Calculated properties

At the DFT-r2SCAN level, Ba2ScPaO6 (Fm-3m) shows a net moment of 0.00 μB/atom.
According to DFT-r2SCAN, Zr4Ta2Pd16Ga7 (P4/mmm) has a calculated band gap of 0.00 eV.
At the r²SCAN+DMFT at 600 K with a fixed double counting level, Co3Rh2Pd4 (Cm) (double counting: fixed, kelvin: 600) shows a magnetic ions' share of the states at the poorer edge of the gap by DMFT, taken as 0 if there is no gap or a wide band sets it of 0.00 %.
According to DFT-r2SCAN, NaSrGaO3 (Pna21) has a volume of 15.0 Å³/atom.
According to r²SCAN+D4, Sc6TaTe7I7 (P-3) has a density of 5.27 g/cm³.
According to r²SCAN+rVV10, a (111) slab of GeTe3 (Pmm2) has a surface energy of 0.34 J/m2.
At the r²SCANh level, Tl4Sr8PdNb10WO40 (Pm) shows an energy of formation of -2.77 eV/atom.
According to DFT-r2SCAN, a (010) slab of TaNi4Pb (Cmcm) has an adsorption energy of whole H2S in r2SCAN of -0.12 eV.
At the DFT-PBEsol level, V8Si3Te7 (Amm2) shows a bulk modulus of 35 GPa.
At the DFT-r2SCAN level, a neutral V_Zn center in Zn2PbSi6As8 (P4332) shows a change of the net moment by a vacancy of 0.00 μB.
At the DFT-r2SCAN level, interstitial H in Ir3In3Ge4 (Im-3m) shows a binding energy of one added H atom of -0.21 eV, a volume that one added H atom takes up of 3.7 Å³ and a change of the cell's net moment with one H atom added of 0.00 μB.
At the r²SCAN+rVV10 level, a (112) slab of InAsO4 (Cmcm) shows a semilocal ionisation energy of 7.93 eV and a semilocal electron affinity of 5.58 eV.
According to r²SCAN+D4, a (10-12) slab of GeSi4Cl2 (P-3m1) has a surface energy of 0.82 J/m2.
At the DFT-r2SCAN level, Ba3Mo2O7 (I4/mmm) shows a shear modulus of 67 GPa and a Young's modulus of 172 GPa.
When BaSiF6 (R-3m) is measured, the formation enthalpy is -2894 kJ/mol, or -3.749 eV/atom (298 K). According to DFT-r2SCAN, BaSiF6 (R-3m) has an energy of formation of -3.84 eV/atom.
According to DFT-r2SCAN, PtGaSi (R-3m) has an energy of formation of -0.57 eV/atom.
According to DFT-r2SCAN, TmAgS2 (Pnma) has an energy of formation of -1.57 eV/atom.
According to DFT-r2SCAN, Hf2GeO6 (I41/a) has a density of 9.11 g/cm³, an energy above competing phases of 22 meV/atom and a cohesive energy of 6.87 eV/atom.
At the RPBE level, a (10-1) slab of NiCu2Sn4 (C2/m) (slab: large) shows an adsorption energy of H by RPBE of 0.19 eV, an adsorption energy of CO by RPBE of -0.59 eV and an adsorption energy of H less that of CO by RPBE of 0.78 eV.
At the DFT-r2SCAN level, a (001) slab of BaIr3O6 (Cmcm) (remark: on (001), next to Ba and O) shows a barrier to splitting gaseous H2 in r2SCAN of 0.58 eV, a barrier to splitting adsorbed H2 in r2SCAN of 0.74 eV and a transition-state energy for splitting H2 in r2SCAN of 0.58 eV.
At the DFT-r2SCAN level, Lu2Hf3 (Cmcm) shows a volume of 24.6 Å³/atom.
According to r²SCAN+rVV10, BeSnP2 (I-42d) has a density of 4.00 g/cm³, an energy above competing phases of 0 meV/atom and a cohesive energy of 3.91 eV/atom.
According to DFT-r2SCAN, V7N6 (R-3) has an energy of formation of -1.19 eV/atom.
At the DFT-r2SCAN level, a (001) slab of V8GeSi8As7 (P4mm) shows a surface energy of 1.07 J/m2.
According to r²SCAN+rVV10, senarmontite (Sb2O3) has a net moment of 0.00 μB/atom.
At the DFT-r2SCAN level, Mn2Fe6AuN9 (R-3m) shows a largest atomic moment of 3.08 μB, a magnetisation of 0.00 T and a size of the spin polarisation at Fermi level of 0.00 %.
According to DFT-PBEsol, CaTi4Sn3O12 (P-1) has an energy of formation of -2.57 eV/atom.
At the DFT-r2SCAN level, Ni2IrPt2 (I4mm) shows an energy of formation of -0.04 eV/atom.
At the DFT-r2SCAN level, ThMnSi (P4/nmm) shows a density of 8.40 g/cm³, an energy above competing phases of -6 meV/atom, a cohesive energy of 5.17 eV/atom and a states at Fermi level of 0.43 per eV per atom.
At the DFT-r2SCAN level, GeRuO4 (Cmmm) shows a net moment of 0.00 μB/atom.
According to r²SCAN+rVV10, Ba2CdO3 (Imm2) has a net moment of 0.00 μB/atom.
According to r²SCAN+rVV10, a (110) slab of ordered K1.5Na0.5SnS3 (C2/m) has a surface energy of 0.39 J/m2.